DFT results

Crystal  System  Method  Remark  Result
perovskite SrTiO3 with 1 Zn for Ti and 2 Ta for Ti in 8 formula units  lowest arrangement found, stress-free, space group P1, pseudocubic axes a ≤ b ≤ c, single domain at 0 K and fixed strain  PBEsol  the same calculation in r2SCAN+rVV10 missed its lab check; a very soft mode makes the permittivity uncertain along one axis; the cell is polar, so this may be a frozen ferroelectric's response; omits the quantum motion that keeps real SrTiO3 non-polar  mean static permittivity 173; static permittivity along a 257; static permittivity along b 194; static permittivity along c 69.0
initially bare monoclinic ZrO2(-111), after adsorbing 5.3 HCl per nm²  1.33 nm² cell  r2SCAN+rVV10  a rebuilt layer, which a real surface needn't reach  mean Bader charge (added Cl bonded to 1 Zr) -0.70 e; mean Cl-Zr bond length (added Cl bonded to 1 Zr) 2.556 Å
gaseous GaHF  name: fluorohydridogallium  ωB97M-V//ωB97X-D3(BJ)  -  Ga 4p share of the extra electron's orbital in the relaxed anion 40 %; Ga 4s share of the extra electron's orbital in the relaxed anion 28 %; H 1s share of the extra electron's orbital in the relaxed anion 22 %; F 2p share of the extra electron's orbital in the relaxed anion 6 %; root-mean-square radius of the extra electron's orbital in the relaxed anion 2.0 Å
half-Heusler AuMgSn  -  HSE06  not checked against measurements  Fermi surface area summed over both spins 25.6 Å⁻²; mean Fermi velocity 12.4 ×10⁵ m/s; density of states at the Fermi level 0.302 states/(eV atom)